Simulation summary

## Ruddlesden-Popper Ba2ZrO4 (space group I4/mmm), arsenic interstitial
r2SCAN meta-GGA results
change in the cell's net magnetic moment due to a single arsenic interstitial: 1 μB